First-principles data

crystal & system & functional & remark & result \\
\hline
gaseous MoMe2 & name: dimethylmolybdenum & ωB97M-V//ωB97X-D3(BJ) & not checked against measurements & vertical ionization energy 7.38 eV; adiabatic ionization energy 7.31 eV \\
gaseous CuCl(OH) & name: chloro(hydroxo)copper & B2GP-PLYP-D3(BJ)//ωB97X-D3(BJ) & not checked against measurements & vertical ionization energy 10.17 eV \\